{"compound": "Cs2KMn2F7", "space_group": "I4/mmm", "method": "PBE+U", "net moment [μB per atom]": 0.00}
{"compound": "KFeO6Cl", "space_group": "#149", "system": "at p = 5 GPa", "method": "B1WC", "net moment [μB per atom]": 0.22}
{"compound": "intermetallic Ni7Pt2", "space_group": "#189", "method": "DFT (r2SCAN)", "net moment [μB per atom]": 0.68}
{"compound": "potassium pentafluoromanganate(III)", "space_group": "#123", "method": "r²SCANh", "remark": "not the ground state", "net moment [μB per atom]": 0.50}
{"compound": "intermetallic MnCoPdAu6", "space_group": "#8", "method": "DFT (LDA)", "net moment [μB per atom]": 0.68}
{"compound": "sodium manganese fluoride Na2MnF6", "space_group": "#162", "system": "ferromagnetic (11-20) planes stacked antiferromagnetically", "method": "r²SCAN+rVV10", "net moment [μB per atom]": 0.00}
{"compound": "intermetallic LuPt2Ni", "space_group": "#123", "method": "WC", "net moment [μB per atom]": 0.11}
{"compound": "intermetallic Ni5Pd", "space_group": "#123", "system": "FM state", "method": "DFT (r2SCAN)", "net moment [μB per atom]": 0.66}
{"compound": "L12 TiCo3", "space_group": "#221", "system": "biaxial ε∥ = -1.5%, (110) plane", "method": "DFT (r2SCAN)", "remark": "doubtful", "net moment [μB per atom]": 0.70}
{"compound": "calcium cobalt copper oxide Ca2CoCuO4", "space_group": "#71", "system": "Immm-ordered, unlike-pair fraction 50%", "method": "DFT (r2SCAN)", "remark": "doubtful", "net moment [μB per atom]": 0.38}
{"compound": "Ba2UCrO6", "space_group": "Fm-3m", "method": "r²SCAN+SOC", "net moment [μB per atom]": 0.40}
{"compound": "intermetallic PuIn3", "space_group": "#221", "method": "LDA (VWN)", "remark": "not the ground state; doubtful", "net moment [μB per atom]": 1.42}
{"compound": "HfCrIr6", "space_group": "P4/mmm", "system": "on the lattice of HfCrPt6", "method": "DFT (PBEsol)", "net moment [μB per atom]": 0.07}
{"compound": "rocksalt nickel(II) oxide", "system": "biaxial ε∥ = +1.6%, (001) plane", "method": "DFT (r2SCAN)", "remark": "not the ground state; doubtful: two programs disagree under PBEsol", "net moment [μB per atom]": 1.00}
{"compound": "V3As2", "space_group": "P4/m", "system": "-3% biaxial strain in the (110) plane", "method": "DFT (PBEsol)", "net moment [μB per atom]": 0.12}
{"compound": "intermetallic Os2Fe4GaSn", "space_group": "#38", "system": "(010) biaxial strain, ε∥ = +2.4%, ε⊥ = 0", "method": "DFT (PBEsol)", "net moment [μB per atom]": 1.29}
{"compound": "intermetallic FeCo2Ga4", "space_group": "#139", "system": "biaxial ε∥ = -2.4%, (001) plane", "method": "DFT (r2SCAN)", "remark": "doubtful", "net moment [μB per atom]": 0.04}
{"compound": "intermetallic MnCoPd2Ni2", "space_group": "#10", "method": "DFT (r2SCAN)", "net moment [μB per atom]": 1.30}
{"compound": "Fe3Al", "space_group": "Fm-3m", "system": "+2% biaxial strain in the (111) plane, other dimensions held", "method": "hybrid DFT (HSE06)", "net moment [μB per atom]": 2.00, "measured": "unstrained Fe3Al (Fm-3m): saturation moment per atom 1.3 μB"}
{"compound": "Fe3Co4Ge2", "space_group": "P-3m1", "method": "HISS", "net moment [μB per atom]": 1.73}
{"compound": "super-tetragonal bismuth ferrite", "method": "rSCAN", "net moment [μB per atom]": 0.00, "measured": "BiFeO3 (perovskite): saturation moment per atom 0.01 μB (in a saturating field, 5 K, weak ferromagnetism of canted antiferromagnet, epitaxial film, SQUID magnetometry)"}
{"compound": "intermetallic NpMn2", "space_group": "#227", "method": "DFT (LDA)", "remark": "doubtful", "net moment [μB per atom]": 0.12, "measured": "NpMn2 (cubic Laves phase (MgCu2 type), Fd-3m): saturation moment per atom 0.13 μB (magnetization)"}
{"compound": "lanthanum cobalt platinum carbide La2CoPtC", "space_group": "#123", "system": "in the unit cell of La2CoAuC", "method": "optB88-vdW", "net moment [μB per atom]": 0.00}
{"compound": "magnesium lanthanum chromium oxide MgLa2CrO6", "space_group": "#148", "system": "biaxial ε∥ = +1.6%, (0001) plane", "method": "HSE12s", "net moment [μB per atom]": 0.20}